Simulation summary

Task: estimate the PBE result for Pd₁₁Fe₄Mn (space group Cm).
Answer: mean Pd-site bond distance (CN = 12) 2.749 angstrom